Simulation summary

Crystal	Space group	Case	measured	Functional	Remark	Result
wurtzite ZnS	P63mc	(11-20) surface, 7.7 Å film	bulk ZnS (2H, P63mc): band gap = 3.91 eV (2 K, gap at Gamma)	PBE	-	calculated band gap Eg 2.65 eV
orthorhombic Zn3CdS2Te2	No. 35	-	-	PBE	-	bulk modulus 50 GPa
GaAlAsSb	R3m	(11-20) surface, 4.2 Å film	-	AM05	doubtful: it includes the strain energy of another functional's geometry	surface energy per unit area 0.46 J m-2
cubic MgO (magnesia)	No. 225	(110) facet, 9.0 Å thick film	MgO (Fm-3m): ionisation energy = 6.7 eV (MIES)	PBEsol	-	ionization potential 4.77 eV
orthorhombic ZnAgCa2	No. 38	(010) facet, 8.1 Å thick film	-	PBE	-	WF 2.13 eV
L12 FeNi3	No. 221	(111) facet, 4.0 Å thick film	-	WC	-	mean density of states in a window of roughly ±0.2 eV centred on EF 1.137 states/eV per atom; max. atomic spin moment ms 2.839 Bohr magnetons
trigonal Li2ZrN2 (lithium zirconium nitride)	No. 164	(10-11) facet, 7.5 Å thick film	-	PBE	-	ionization potential 3.44 eV
CdI2-type hafnium(IV) selenide	-	sheet, N = 2 layers	-	PBE+D3(BJ)	-	cleavage energy Ecl 0.45 J m-2